First-principles data

## model structure 3 for the SiO$_2$-on-Si(001) system, Si atom (bonded to 4 Si at 2.43 to 2.51 Å; 1.8 Å from the defect's centre; 3.4 Å into the Si from the interface) at a Si vacancy with added H (charge 0; spin moment 1 μB; 3.0 Å into the Si from the interface) in a stack
PBEsol ΔSCF on HSE06 geometries results
remark: atoms' shifts narrowly missed their lab check; one small model of the interface; the mean of any spin-split line; atoms move off their sites; the frozen core made Si's shifts 12% too large in test molecules
ΔBE (Si 2p, same atom, with defect minus without): 0.30 eV